formula & space group & functional & result \\
\hline
Ir$_{5}$La & P6/mmm & optB86b-vdW & ρ$_{calc}$ 17.08 g/cm3; energy above the convex hull of competing phases 110 meV/atom; N(E$_{F}$) 1.32 per eV per atom \\
Ca2Ge3O8 & C2/m & r2SCAN+rVV10 & ρ$_{calc}$ 4.72 g/cm3; energy above the convex hull of competing phases 22 meV/atom; cohesive energy 5.46 eV per atom \\